{"formula": "fluorite-type CoSi2", "sg": "Fm-3m", "xc": "PET-MAD-S 1.6 (machine-learned potential)", "remark": "without LO-TO splitting", "highest phonon wavenumber at q = 0 (without LO–TO splitting) [cm-1]": 305}